Computed values

compound	space group	system	method	result
Ba3NiRu2O9	P-3m1, trigonal	recoil-free γ-ray resonance absorption by ruthenium-99	DFT (r2SCAN)	isomer shift at Ru nuclei with respect to a metallic Ru absorber -0.04 mm/s; electric quadrupole interaction parameter eQV_zz for ruthenium -0.06 mm/s; principal EFG component Vzz at the Ru site -0.77 ×10²¹ V/m²; asymmetry parameter η of the Ru EFG tensor 0.00
KTi(SO4)2·H2O	P2_1/m, monoclinic	-	r2SCAN+U	number of electrons in occupied 3p states per K atom 6.0; normalized first moment of the occupied K 3p projected density of states about the VBM -12.54 eV; number of electrons in occupied 3d states per Ti atom 2.1; normalized first moment of the occupied Ti 3d projected density of states about the VBM -3.17 eV; number of electrons in occupied 1s states per H atom 0.3; normalized first moment of the occupied H 1s projected density of states about the VBM -9.35 eV
Li2MgH4	Pbam, orthorhombic	-	DFT (r2SCAN)	valence-band separation Ev1 − Ev2 0.27 eV
Zr4Ag5	I4/mmm, tetragonal	-	DFT (r2SCAN)	number of interstitial electrons per formula unit 0.24